DFT results

## amorphous Ga-Zn oxide (Ga:Zn = 1:5), Zn atom (bonded to 4 O at 1.95 to 1.99 Å) (the lower in coupling of 2 such), defect-free, quenched sample 7
LAK on r2SCAN geometries results
remark: such values missed their lab check; a learned potential made the glass
⁶⁷Zn C_Q: 13.4 MHz

## ZrN in Fm-3m, interstitial Cr
DFT (r2SCAN) results
Bader charge on Cr: 0.56 e
atomic magnetic moment of chromium: 0 μ_B
trace of the relaxation volume tensor: 17.2 Å^3
d_min(Cr-N): 1.94 Å
d_min(Cr-Zr): 2.05 Å